Calculated properties

suredaite (SnPbS3) by a model fitted to full electron-phonon transport (PBEsol, on bands fitted to HSE06's, with spin-orbit coupling) → maximum p-type power factor 7.9 μW/(cm K²)
zinc-blende AlP in F-43m by a model fitted to full electron-phonon transport (PBEsol, on bands fitted to HSE06's, with spin-orbit coupling) → maximum p-type power factor 26 μW/(cm K²)
berndtite (tin(IV) sulfide) in P-3m1 by a model fitted to full electron-phonon transport (PBEsol, on bands fitted to HSE06's) → maximum p-type power factor 7.6 μW/(cm K²)